{"formula": "MoSi2", "sg": "I4/mmm", "case": "off-center H on Mo's site", "xc": "r2SCAN + defect scattering theory", "remark": "not checked against measurements; only the initial slope, as a whole at.% may add far less", "residual resistivity in the dilute limit (averaged over directions) [μΩ cm per at.%]": 72.9, "residual resistivity in the dilute limit (along a) [μΩ cm per at.%]": 100, "residual resistivity in the dilute limit (along c) [μΩ cm per at.%]": 18.2}
{"formula": "amorphous In-Zn-O with In:Zn = 1:2", "case": "In atom (neighbours O at 2.13, 2.14, 2.16, 2.24, 2.28 and 2.29 Å; nearest metal Zn at 3.02 Å; 4.77 Å from the defect) at interstitial H (charge 0; as H on metal; nearest metals Zn at 1.7 Å, Zn at 1.8 Å, Zn at 2.5 Å, Zn at 3.1 Å and In at 3.3 Å)", "xc": "DFT-r2SCAN", "remark": "a learned potential made the glass; the structure isn't a minimum in HSE06; this method's Ga and In couplings were 30 to 70% too small in two measured radicals; the isotropic part lacks core polarization; this form is never the stable one in HSE06", "isotropic ¹¹⁵In hyperfine coupling [MHz]": -54.2, "principal ¹¹⁵In hyperfine value (smallest in size) [MHz]": -52.9, "principal ¹¹⁵In hyperfine value (middle in size) [MHz]": -54.5, "principal ¹¹⁵In hyperfine value (largest in size) [MHz]": -55.2}
{"formula": "bare (111) face of copper", "case": "SiH2I2 adsorbed on a full inhibitor layer of butanethiol (bound by BuSH → C4H9S* + ½ H2; 6.1 per nm²), less one molecule per cell,, simulation cell cross-section 1.48 nm²", "xc": "rev-vdW-DF2//r2SCAN+rVV10", "remark": "not checked against measurements", "molecular adsorption energy (negative if bound) [eV]": -0.67}
{"formula": "polar orthorhombic (Pca21) Hf0.5Zr0.5O2 with Gd on 6.25% of the cation sites and compensating vacancies on 1.56% of the O sites", "case": "(111) film at +1% biaxial strain, one quasi-random Hf15Zr15Gd2O63 cell, single domain, axis 1 the long one and 3 along the polarization as counted from fluorite", "xc": "DFT (LDA)", "remark": "not checked against measurements", "elastic constant C44 [GPa]": 82, "elastic constant C55 [GPa]": 77, "elastic constant C66 [GPa]": 113}
{"formula": "bare m-HfO2(-111) surface", "case": "surface Hf atom (bonded to 6 O, and to O of the adsorbate; 1.3 Å below the adsorbate-free surface's top heavy atom; one of 2 alike) beside intact adsorbed acetic acid, 0.76 nm⁻² coverage", "xc": "r2SCAN+rVV10", "remark": "at best metastable, as a reacted form is lower", "shortest bond length Hf-O [Å]": 2.09, "longest bond length Hf-O [Å]": 2.26, "bond length Hf-O (to the adsorbate) [Å]": 2.10}
{"formula": "CaCu5", "sg": "P6/mmm", "case": "r2SCAN structure", "xc": "LAK + Boltzmann transport with a constant mean free path", "remark": "not checked against measurements", "transverse orbital magnetoresistance Δρ/ρ (averaged over three axes, with field times mean free path at 100 T nm) [%]": 3.1, "transverse orbital magnetoresistance Δρ/ρ (averaged over three axes, with field times mean free path at 1000 T nm) [%]": 56, "longitudinal orbital magnetoresistance Δρ/ρ (averaged over three axes, with field times mean free path at 100 T nm) [%]": 1.5, "longitudinal orbital magnetoresistance Δρ/ρ (averaged over three axes, with field times mean free path at 1000 T nm) [%]": 23}
{"formula": "(101) surface of α-cristobalite SiO2 with 4.9 Q³ silanols/nm²", "case": "band of the skeletal bend at CH bonded to two C and Hf (the lower in wavenumber of 2 such; 2 modes per cell) at the reacting site after the step O-H* + HfCp(NMe2)3 → O-Hf(C5H5)(NMe2)2* + HNMe2, supercell cross-section 1.6 nm²", "xc": "r2SCAN+rVV10", "remark": "not checked against measurements; the product may have lower forms", "infrared intensity (per cell, field normal to the surface) [km/mol]": 0.5}
{"formula": "protolytic elimination of HF from IrF6 + CH3OH to form Ir(CH3O)F5 in the gas phase", "xc": "ωB97X-D3(BJ)", "Ir-O distance (new bond in the first product) [Å]": 1.85, "Ir-O Mayer bond order (new bond in the first product)": 1.13, "Hirshfeld charge on the Ir in the first product [e]": 0.81, "H-F distance (new bond in the second product) [Å]": 0.93, "H-F Mayer bond order (new bond in the second product)": 0.97}
{"formula": "B2 LaIn", "xc": "RPBE + Boltzmann transport with electron-phonon scattering", "remark": "the same calculation in r2SCAN missed its lab check on Hall coefficients for a constant mean free path; the lattice has imaginary phonons at 295 K in one or more functionals", "ordinary weak-field Hall coefficient at 295 K (negative if electron-like) [×10⁻¹⁰ m³/C]": -11.0, "phonon-limited Hall mobility at 295 K [cm²/(V s)]": 27}
{"formula": "gas-phase reaction SnMe3(NiPr2) → SnHMe3 + iPrN=CMe2", "xc": "CCSD(T)//PBE0-D3(BJ)", "remark": "not checked against measurements", "activation enthalpy at 298 K (one step) [kJ/mol]": 235.7}
{"formula": "β-Si3N4(0001) with 6.0 NH2 and 6.0 NH per nm²", "case": "reaction N-H* + Hf(NMe2)4 → N-Hf(NMe2)3* + HNMe2 (first ligand exchange), 1.50 nm² cell", "xc": "r2SCAN+rVV10", "remark": "not checked against measurements", "adsorption energy before reaction (negative if bound) [eV]": -0.92, "reaction energy (from the separated reactants to the separated products) [eV]": -0.65, "reaction energy (from the separated reactants to the adsorbed products, before desorption) [eV]": -0.77, "desorption energy of the gaseous product [eV]": 0.12}
{"formula": "hydroxylated (111) surface of bixbyite In2O3 with 3.4 bridging OH groups per nm², following adsorption of 3.4 HF per nm²", "case": "1.78 nm^2 surface supercell", "xc": "r2SCAN+rVV10", "remark": "a rebuilt layer, which a real surface needn't reach; from a provisional projection", "mean ICOHP of the intact back bonds to O before the modification (surface In bonded to 1 F of the added atoms) [eV]": -3.59, "mean ICOHP of the intact back bonds to O after the modification (surface In bonded to 1 F of the added atoms) [eV]": -3.30}
{"formula": "amorphous InGaZnO4 with a low mass density of 5.53 g cm⁻³", "case": "O atom (bonded to 2 In and 2 Zn at 2.07 to 2.17 Å), sample 5, generated by quenching, no defect introduced", "xc": "DFT-r2SCAN", "remark": "such values missed their lab check; a learned potential made the glass", "quadrupole coupling C_Q of ¹⁷O [MHz]": 4.34, "field-gradient asymmetry η": 0.46}
{"formula": "O vacancy holding two H in amorphous In-Ga-Zn oxide (In:Ga:Zn = 3:1:2)", "case": "site-averaged value", "xc": "HSE06 + transition-state theory with r2SCAN prefactors", "remark": "a learned potential made the glass; not checked against measurements; in r2SCAN it would probably ionise first at some sites", "log10 of the lowest-barrier hop's rate per second (charge 0, H moves among the metals, at 100 °C)": 2.7, "log10 of the lowest-barrier hop's rate per second (charge 0, H moves among the metals, at 250 °C)": 5.5, "log10 of the lowest-barrier hop's rate per second (charge 0, H moves among the metals, at 400 °C)": 7.1}
{"formula": "reaction Ti(C6H6)2(g) + 3 Al(C2H5)3(g) → Al3Ti(s) + 2 C6H6(g) + 9 C2H4(g) + 9/2 H2(g)", "xc": "ωB97M(2) with measured sublimation enthalpies and rev-vdW-DF2's formation energy of the solid", "remark": "the same calculation in ωB97M-V missed its lab check", "reaction enthalpy at 298 K [eV]": 5.92}
{"formula": "the gas-phase dissociative ionization e⁻ + AlH2(NMe2) → AlH2 + NMe2⁺ + 2 e⁻", "xc": "CCSD(T)//ωB97X-D3(BJ)", "remark": "not checked against measurements; a ground state's spin is unsure; the ion is taken intact, though it has a lower isomer", "thermochemical threshold energy at 0 K [eV]": 13.07}
{"formula": "lanthanum vacancy at the silicon-terminated (112) face of LaSi2 in the ThSi2 structure", "case": "unreconstructed surface, lowest-energy termination", "xc": "RPBE", "remark": "the same calculation in r2SCAN missed its lab check on pure metals' adatoms; a lower path may exist; this ideal face wouldn't be stable in equilibrium", "migration barrier (across [-110]) [eV]": 1.71, "activation energy of diffusion, formation plus migration (across [-110], stoichiometric crystal at 300 °C) [eV]": 2.11}
{"formula": "clean Si(001)-2×1", "case": "reaction SiH3CH3(g) → SiH2CH3* + H* (dissociative adsorption) at neighbouring atoms of two dimers in one row (bare Si and bare Si), 2.36 nm² cell", "xc": "transition-state theory on HSE06-D3(BJ)//r2SCAN+rVV10", "remark": "r2SCAN+rVV10 missed its lab check on barriers; a state with two lone dangling bonds may have a lower, spin-polarized form", "log10 of the rate constant of crossing the barrier in s⁻¹ (from the adsorbed state, 800 °C)": 9.9, "log10 of the rate constant of crossing the barrier in s⁻¹ (from the adsorbed state, 1000 °C)": 10.3}
{"formula": "gas-phase dissociation GeH2(vinyl) → GeH2 + C2H3", "xc": "ωB97M-V//ωB97X-D3(BJ)", "remark": "not checked against measurements", "bond dissociation energy at 0 K [eV]": 2.49}
{"formula": "bare C54-phase TiSi2(001)", "case": "F atom (bonded to C; F-C 1.34 Å; one of 2 alike) of intact adsorbed hexafluoroacetylacetone (enol), 0.64 nm⁻² coverage", "xc": "r2SCAN+rVV10", "remark": "the thin slab distorts; the surface is metastable, as it has a lower form", "height above the adsorbate-free surface's top heavy atom [Å]": 4.0}
{"formula": "gaseous SiHCl3", "case": "name: trichlorosilane (TCS)", "xc": "PBE0-D3(BJ)//ωB97X-D3(BJ)", "remark": "not checked against measurements", "anion vertical detachment energy [eV]": 2.73}
{"formula": "gas-phase dissociation Sc(vinyl)Cl2⁺ (rearranged) → Sc(vinyl)Cl⁺ + Cl", "xc": "ωB97M-V//ωB97X-D3(BJ)", "remark": "not checked against measurements", "dissociation energy at 0 K [eV]": 2.48}
{"formula": "acetylacetone (enol) adsorbed on hydroxylated monoclinic ZrO2(-111), with 4.5 bridging OH per nm²", "case": "undissociated, 0.75 molecules/nm²", "xc": "RPA+rSE@PBEsol//r2SCAN+rVV10", "remark": "not checked against measurements; at best metastable, as a reacted form is lower in r2SCAN+rVV10; a bond of the surface opens", "adsorption energy (negative if bound) [eV]": -1.29}
{"formula": "β-Ga2O3", "case": "(H_{i}–F_{O}) defect complex, charge 0, at a 3-fold site of O, C1 symmetry, local vibrational mode: the 2nd highest of 3, mainly a stretch of Ga-H", "xc": "PBEsol at r2SCAN's lattice", "harmonic wavenumber [cm-1]": 1255}
{"formula": "Ag", "sg": "Fm-3m, no. 225", "xc": "DFT-PBEsol", "cohesive energy [eV/atom]": 3.09, "experiment": "cohesive energy = 68 kcal/mol, or 2.95 eV per atom (at 0 K)"}
{"formula": "cleavage of SiI2CH2CHCH2* into CH2CHCH2* and SiI2* on δ-Ni2Si(100) terminated by Ni (axis convention b < a < c)", "xc": "harmonic transition-state theory on rev-vdW-DF2", "remark": "this method missed its lab check on barriers", "log10 of the forward rate constant in s⁻¹ (200 °C)": 3.5, "log10 of the forward rate constant in s⁻¹ (300 °C)": 5.1, "log10 of the forward rate constant in s⁻¹ (400 °C)": 6.3}
{"formula": "Al(CH3)Cl(a) → AlCl(a) + CH3(a), RhAl(110), Al/Rh termination", "xc": "RPBE//rev-vdW-DF2", "remark": "this method puts whole depositions too far uphill", "reaction energy (each species adsorbed separately) [eV]": 0.16}
{"formula": "gas-phase reaction Al(CH3CH(CH3)O)(CH3)2 + Si(OOH)(OSiH3)3 → Al(OOSi(OSiH3)3)(CH3CH(CH3)O)(CH3) + CH4", "case": "second reactant: a molecular model of a hydroperoxide; surface modeled: silica", "xc": "PBE0-D3(BJ)//ωB97X-D3(BJ)", "remark": "not checked against measurements; another of the model's groups binds in the highest saddle, which may lie too low", "activation enthalpy at 298 K (from separated reactants, singlet path) [kJ/mol]": -42.2}
{"formula": "bare W(110)", "case": "surface W atom (bonded to 10 W, and to O of the adsorbate; 0.1 Å above the adsorbate-free surface's top heavy atom) beside reacted W(CO)6 (split into C5O5W (on W) and CO (on W)), coverage 0.88 per nm²", "xc": "r2SCAN+rVV10", "remark": "other products may be lower", "shortest bond length W-W [Å]": 2.71, "longest bond length W-W [Å]": 3.19, "bond length W-O (to the adsorbate) [Å]": 2.26}
{"formula": "(Sn_Ga + F) near the a-SiO2/a-InGaZnO4 interface (model 2)", "case": "3.9 Å from interface 1 on the amorphous InGaZnO4 side", "xc": "DFT-r2SCAN", "remark": "one site in one model; not checked against measurements", "passivation reaction energy (negative if exothermic) exchanging atoms with F2 molecules (Fermi level at mid-gap of amorphous InGaZnO4) [eV]": -1.84, "passivation reaction energy (negative if exothermic) from HF, releasing 1/2 H2 (Fermi level at mid-gap of amorphous InGaZnO4) [eV]": 0.98}
{"formula": "amorphous In-Zn-O with In:Zn = 5:1", "case": "O atom (bonded to 4 In; 3.81 Å from the defect) at interstitial H (charge -1; as a hydroxyl; nearest metals In at 2.7 Å, In at 2.8 Å, In at 2.8 Å, In at 2.8 Å and In at 2.9 Å)", "xc": "HSE06 on r2SCAN geometries", "remark": "such values missed their lab check; a learned potential made the glass; metals trap two of the electrons, and in HSE06 such forms are almost never as stable as charge +1; includes a lasting rearrangement of the glass", "quadrupole coupling C_Q of ¹⁷O [MHz]": -2.03}
{"formula": "bond-cleaving attack of water, assisted by ethylenediamine (en), on the Si–N bond of the Si3N4 cluster model Si(NHSiH3)2(OH)-NHSiH3 in the aqueous phase", "case": "explicit solvation by 3 further H2O, 1 mol dm⁻³ etchant, by an associative mechanism", "xc": "r2SCAN-D4/SMD//B3LYP-D4", "remark": "this method missed its lab check", "Gibbs energy of the product complex relative to the separated reactants (25 °C) [kJ/mol]": -17.1}